According to HSE06 hybrid DFT, Sn substituting for Mg in MgLa4Zn in P4/mmm (1 in 4) has a DOS within ~0.4 eV of EF of 1.039 states/eV per atom.

According to BEEF-vdW, an In substitutional on Sn (In_{Sn}) (4-fold site) in LaAg2Sn2 in P4/nmm, #129 (25% In) has a DOS within ~0.4 eV of EF of 0.458 states/eV per atom.